Calculated properties

LDA run on Ca4Ti3O10 (Ruddlesden-Popper), (001) film at 0% biaxial strain, space group P21/c, the ideal Ruddlesden-Popper cell's axes a ≤ b (remark: the same calculation in PBEsol on the r2SCAN+rVV10 structure missed its lab check; the Ruddlesden-Popper cell can't hold tilts that may lower it) finished: a-axis high-frequency permittivity ε∞ = 5.73, high-frequency dielectric constant along b = 5.73, electronic (ion-clamped) permittivity along c = 5.53
PBEsol on r2SCAN+rVV10 geometries run on Ruddlesden-Popper phase Sr5Ti4O13 with 1 Ca substituted for Sr in a cell of 2 formula units, stress-free, space group P1, the ideal Ruddlesden-Popper cell's axes a ≤ b (remark: this method missed its lab check) finished: a-axis high-frequency permittivity ε∞ = 5.87, high-frequency dielectric constant along b = 5.86, electronic (ion-clamped) permittivity along c = 5.67
LDA run on perovskite BaZrO3:In,Nb (1 In_Zr + 1 Nb_Zr per 8 f.u.), lowest arrangement found, stress-free, space group P-1, pseudocubic axes a ≤ b ≤ c (remark: the same calculation in PBEsol on the r2SCAN+rVV10 structure missed its lab check; its symmetry isn't settled) finished: a-axis high-frequency permittivity ε∞ = 4.95, high-frequency dielectric constant along b = 4.93, electronic (ion-clamped) permittivity along c = 4.99
GGA-PBEsol run on coherent, periodic (110) multilayer of perovskite-phase SrTiO3 and SrZrO3, 2 and 2 cation planes in turn, stress-free, space group Pc, pseudocubic axes a ≤ b (remark: the same calculation in PBEsol on the r2SCAN+rVV10 structure missed its lab check) finished: a-axis high-frequency permittivity ε∞ = 5.26, high-frequency dielectric constant along b = 5.26, electronic (ion-clamped) permittivity along c = 4.95
GGA-PBEsol run on rutile TiO2 with 1 P for Ti and 1 N for O in 16 formula units, lowest arrangement found, stress-free, space group Cm, the ideal rutile cell's axes a ≤ b (remark: the same calculation in PBEsol on the r2SCAN+rVV10 structure missed its lab check; the rutile cell is partly reconstructed; the rutile cell can't hold a distortion that may lower it) finished: a-axis high-frequency permittivity ε∞ = 6.53, high-frequency dielectric constant along b = 6.48, electronic (ion-clamped) permittivity along c = 7.84
LDA run on coherent, periodic (110) multilayer of perovskite-phase SrTiO3 and SrSnO3, 1 and 1 cation planes in turn, stress-free, space group P21, pseudocubic axes a ≤ b (remark: the same calculation in PBEsol on the r2SCAN+rVV10 structure missed its lab check) finished: a-axis high-frequency permittivity ε∞ = 4.87, high-frequency dielectric constant along b = 4.91, electronic (ion-clamped) permittivity along c = 4.83